DFT results

Task: estimate the HSE result for O vacancy with 2 added F atoms near the amorphous HfO2/amorphous InGaZn4O7 interface (2.7 angstroms inside the InGaZn4O7 (amorphous) from interface 1) (remark: one site in one model; includes a wider rearrangement of the stack; a lower structure may be missing; not checked against measurements).
Answer: energy change on passivation, atoms exchanged with F2 molecules, Fermi level at midgap of amorphous InGaZn4O7 (negative if exothermic) -4.80 eV and reaction energy of defect + 2 HF → passivated defect + H2 (negative if exothermic), Fermi level at mid-gap of amorphous InGaZn4O7 1.01 eV

Task: estimate the r²SCAN result for an O vacancy with added F near the interface of amorphous SiO2 on amorphous InGaZnO4 (6.3 Å into the amorphous InGaZnO4 from interface 2) (remark: one site in one model; an unsure charge correction; a lower structure may be missing; not checked against measurements).
Answer: energy change on passivation, atoms exchanged with F2 molecules, Fermi level at midgap of amorphous InGaZnO4 (negative if exothermic) -3.39 eV and reaction energy of passivation by HF with release of 1/2 H2, Fermi level at midgap of amorphous InGaZnO4 (negative = exothermic) -0.57 eV

Q: What does HSE give for a Si dangling bond (backed by three C) with added F near the interface of nitrided SiO2 on the polar faces of 4H-SiC (0.7 Å into the 4H-SiC from interface 1, the Si face, (0001), of 4H-SiC against nitrided SiO2) (remark: one site in one model; the site was built around H, so may be tight; a lower structure may be missing; not checked against measurements)?
A: The ΔE_r for passivation at E_F = (E_c + E_v)/2 of 4H-SiC (atoms exchanged with F2 molecules, negative = exothermic) is -5.62 eV and the passivation reaction energy (negative if exothermic) from HF, releasing 1/2 H2 (Fermi level at mid-gap of 4H-SiC) is -2.72 eV.

Q: What does r²SCAN give for an O vacancy with added F near the interface of SiO2 on Si0.75Ge0.25(001) strained to Si (1.8 Å into the amorphous SiO2 from interface 1) (remark: one site in one model; not checked against measurements)?
A: The energy of reaction for passivation, with the atomic chemical potential fixed by F2 molecules and E_F at the centre of the Si0.75Ge0.25 band gap (negative if energy is released) is -3.70 eV and the passivation reaction energy (negative if exothermic) from HF, releasing 1/2 H2 (Fermi level at mid-gap of Si0.75Ge0.25) is -0.88 eV.